Mg3Zr2 in R-3m, Cd atom occupying a Mg lattice site (next to 9 Mg and 3 Zr), 8.33% Cd | DFT (PBEsol) | density of states within about 0.4 eV of the Fermi energy 0.802 states/eV per atom
LaRuSi2 in P21/m, Pt atom occupying a Ru lattice site, 1 in 8 | DFT (r2SCAN) | substitution energy E_sub -0.59 eV
C4Hf5N in I4/m, (100) surface, 10.9 Å film | DFT (PBEsol) | density of states within about 0.2 eV of the Fermi energy 0.138 states/eV per atom
Cd4HgS4Se in Cm | r²SCAN+rVV10 | hole conductivity effective mass (directional harmonic mean) 0.280 m₀
SrN6 in Fddd, Si substituting for N (3-fold site), 1 in 36 | hybrid DFT (HSE06) (remark: doubtful: the cell isn't fully relaxed) | substitution energy E_sub 2.86 eV
AlLa3O6 in Cmc21, Br atom occupying an O lattice site (site 3 of 4), 1 in 24 | DFT (r2SCAN) | net spin magnetic moment per cell 1 μ_B | maximum local spin moment 0.069 μ_B
VNi7 in P-6m2, neutral Ni vacancy (site 2 of 3), 24-atom cell | hybrid DFT (HSE06) | density of states within about 0.4 eV of the Fermi energy 0.743 states/eV per atom
Au4Ta in C2/m, neutral Au vacancy (site 2 of 2), 30-atom cell | DFT (PBEsol) | density of states within about 0.4 eV of the Fermi energy 0.651 states/eV per atom
Ti in P6/mmm, substitutional Ga dopant (11-fold site), 1 in 36 | DFT (r2SCAN) | lattice parameter a 4.562 Å | c lattice constant 2.823 Å | mean dopant–neighbour distance over the 11 closest atoms 2.840 Å | relative change in volume per atom -0.295 %
Hg2MgSeTe2 in Cm, (010) surface, 6.8 Å film | DFT (r2SCAN) | specific surface energy 0.25 J/m^2
In2PdSn4Sr2 in I4/mmm, neutral Pd interstitial, 36-atom cell, from the pure elements | BEEF-vdW (remark: doubtful: it includes the strain energy of another functional's geometry) | energy of formation 0.21 eV
ScSe2Y in Cm | MACE-MPA-0 (machine-learned potential) | V/N 22.6 Å³/atom
Al2As2Ga4NP3 in Pm | DFT (r2SCAN) | nearest-neighbor distance averaged over Ga atoms 2.221 Å | nearest-neighbor distance averaged over Al atoms 2.115 Å
Cu3La2PtY2 in Pmm2 | vdW-DF2 | enthalpy of formation -0.61 eV/atom
CoGe4NiRu2 in Cm | DFT (r2SCAN) | enthalpy of formation -0.16 eV/atom
CMgTi3 in Pm-3m, Ag atom occupying a Mg lattice site, 1 in 7 | DFT (PBEsol) | density of states within about 0.4 eV of the Fermi energy 0.664 states/eV per atom